{"compound": "low-density amorphous InGaZnO4 (5.24 g/cm³)", "system": "O atom (neighbours Ga at 1.88 Å (which has 4 O), Zn at 1.95 Å (4 O), In at 2.13 Å (6 O), Zn at 2.16 Å (4 O)), quenched, defect-free, sample ID 7, 1 eV broadening applied, energy calibrant: measured ZnO peak", "method": "r2SCAN with a full core hole", "remark": "not checked against measurements; a learned potential made the glass", "X-ray absorption cross-section σ at O K-edge peak 1 of 2 [Mb]": 0.84, "absolute height of the 2nd of 2 peaks in the oxygen K-edge absorption spectrum [Mb]": 1.05}